formula  symmetry  case  method  remark  result
calcium cadmium fluoride (CaCdF<sub>4</sub>)  Pmmn  -  DFT-PBE  -  volume per atom 13.8 Å³ per atom
sodium rhenate(VII) (NaReO<sub>4</sub>)  I4<sub>1</sub>/a  (001) face, 11.5 Å film  DFT (r2SCAN)  -  computed VBM–CBM gap 3.82 eV
disilicon dinitride oxide (Si<sub>2</sub>N<sub>2</sub>O)  Cmc2<sub>1</sub>  (110) face, 4.7 Å film  DFT-PBEsol  -  E<sub>vac</sub> − E<sub>CBM</sub> 3.47 eV
titanium mononitride (TiN)  -  (001) face, 10.5 Å film  DFT-PBE  doubtful: it includes the strain energy of another functional's geometry  surface formation energy 1.31 J m⁻²
cadmium(II) telluride (CdTe)  -  (110) face, 13.8 Å film  DFT-PBE  doubtful: it includes the strain energy of another functional's geometry  surface formation energy 0.27 J m⁻²
InGaAl2N4  I-4  neutral Al vacancy (site 1 of 2), 32-atom cell  DFT-PBE  -  average outward relaxation of the first-neighbor shell around the defect 0.243 angstrom; maximum atomic displacement in the host lattice 0.245 angstrom
intermetallic PtAg<sub>3</sub>  Pm-3m  (111) face, 4.6 Å film  DFT-PBE  doubtful  near-Fermi-level density of states (DOS, window half-width ≈ 0.2 eV) 0.360 states/eV per atom
Li4NF  I41/a  -  LAK  doubtful  directional harmonic mean hole mass ⟨1/m<sub>h</sub>*⟩⁻¹ 4.707 m_0